BaAg2SiSe4 (I-42m), +1% biaxial strain in the (001) plane
functional: HSE06
atomic volume: 27 Å³ per atom